{"formula": "Nb6FeSn2", "sg": "P-62m", "xc": "DFT-HSE06", "calculated energy gap [eV]": 0.00}
{"formula": "ZrSHCl", "sg": "R3m", "xc": "optB86b-vdW", "calculated energy gap [eV]": 2.12}
{"formula": "VSe", "sg": "P63/mmc", "xc": "PBEsol+DMFT", "remark": "not the ground state", "calculated energy gap [eV]": 0.64}
{"formula": "Sn2SeTe", "case": "sheet, -1.2% biaxial strain in its plane", "xc": "DFT (LDA)", "calculated energy gap [eV]": 0.00}